Q: What does HSE06 (relaxed in HSE06) give for interstitial fluorine in amorphous gallium zinc oxide (Ga:Zn = 1:5) (at a site where it rests at charge -1 as a fluoride ion, with F bonded to Zn at 1.98 Å, Zn at 2.08 Å, Fermi level at the conduction band minimum, against ½F2) (remark: a learned potential made the glass; not checked against measurements; one site in one model)?
A: The formation energy of the defect in the -1 charge state is -3.09 eV.

Task: estimate the HISS result for N_O in low-density a-InGaZnO4 (5.24 g/cm³) (at an O site originally bonded to Ga at 1.86 Å, Ga at 1.88 Å, Zn at 2.04 Å, Fermi level at the conduction band minimum, against ½N2 and ½O2) (remark: a learned potential made the glass; not checked against measurements, and a related check on crystals missed; a single hole may be bound too weakly; one site in one model).
Answer: formation energy of the defect in the 0 charge state 4.42 eV

Q: What does optB88-vdW//rev-vdW-DF2 give for RuO on the (0001) surface of ruthenium (remark: the same calculation in rev-vdW-DF2 missed its lab check)?
A: The energy of formation from Ru(s), H2O(g) and H2(g) is 1.08 eV.

Task: estimate the r2SCAN+rVV10//rev-vdW-DF2 result for CHC* on N-precovered Rh(111), 4.0 N nm⁻² (1.01 nm² cell) (remark: the same calculation in rev-vdW-DF2 missed its lab check on clean surfaces; the slab's lower magnetic state isn't used).
Answer: formation energy relative to CH4(g) and H2(g) 3.03 eV and ΔΔE_ads vs. clean surface (positive = weaker binding) 0.47 eV

Task: estimate the HSE06 result for a molecule of N2 occupying an interstice in an amorphous oxide of In and Zn in the atomic ratio 2:1 (at a site beside a void where it rests at charge 0 as an N2 molecule, with N bonded to no metal, and N bonded to no metal, Fermi level at the conduction band minimum, against N2 gas) (remark: a learned potential made the glass; not checked against measurements; without dispersion; one site in one model).
Answer: formation energy of the defect in the 0 charge state 1.43 eV

Task: estimate the r2SCAN+rVV10//rev-vdW-DF2 result for CH2 adsorbed on the Al-terminated θ-CuAl2(001) surface (remark: the same calculation in rev-vdW-DF2 missed its lab check).
Answer: formation energy relative to CH4(g) and H2(g) 0.16 eV

Task: estimate the r2SCAN result for molecular N2 trapped interstitially in an amorphous In/Ga/Zn oxide, In:Ga:Zn = 3:1:2 (at a site beside a void where it rests at charge 0 as an N2 molecule, with N bonded to no metal, and N bonded to no metal, Fermi level at the conduction band minimum, against N2 gas) (remark: a learned potential made the glass; not checked against measurements; without dispersion; one site in one model).
Answer: formation energy of the defect in the 0 charge state -0.09 eV

Q: What does RPBE//rev-vdW-DF2 give for CF3 on the (211) surface of iridium (remark: the same calculation in rev-vdW-DF2 missed its lab check)?
A: The reaction energy to form it from the gases HF, CH4 and H2 is 2.56 eV.

Task: estimate the HSE06 result for interstitial O in amorphous In-Ga-Zn-O with an In:Ga:Zn atomic ratio of 1:2:1 (at a site where it rests at charge 0 as a peroxide ion, with O bonded to Zn at 2.04 Å, Zn at 2.04 Å, Zn at 2.05 Å, and O bonded to Ga at 2.01 Å, In at 2.20 Å, Fermi level at the conduction band minimum, against ½O2) (remark: a learned potential made the glass; not checked against measurements, and a related check on crystals missed; one site in one model).
Answer: formation energy of the defect in the 0 charge state 0.79 eV

Q: What does r2SCAN+rVV10//rev-vdW-DF2 give for C2H5 on Al-terminated RuAl(100) with 9.3 preadsorbed Al atoms per nm² (1.07 nm² cell) (remark: the same calculation in rev-vdW-DF2 missed its lab check on clean surfaces)?
A: The formation energy relative to CH4(g) and H2(g) is 0.88 eV and the ΔΔE_ads vs. clean surface (positive = weaker binding) is -0.08 eV.

Task: estimate the HISS result for interstitial O in amorphous In2O3 (at a site where it rests at charge 0 as a peroxide ion, with O bonded to In at 2.20 Å, In at 2.49 Å, In at 2.58 Å, In at 2.65 Å, and O bonded to In at 2.21 Å, In at 2.27 Å, In at 2.31 Å, Fermi level at the conduction band minimum, against ½O2) (remark: a learned potential made the glass; not checked against measurements, and a related check on crystals missed; one site in one model).
Answer: formation energy of the defect in the 0 charge state 0.82 eV and formation energy of the defect in the -2 charge state -0.10 eV

Task: estimate the optB88-vdW//rev-vdW-DF2 result for OH adsorbed on Mo(110) precovered with 5.3 Br per nm² (1.12 nm² cell) (remark: the same calculation in rev-vdW-DF2 missed its lab check on clean surfaces).
Answer: formation energy relative to H2O(g) and H2(g) -1.10 eV and ΔΔE_ads vs. clean surface (positive = weaker binding) 0.36 eV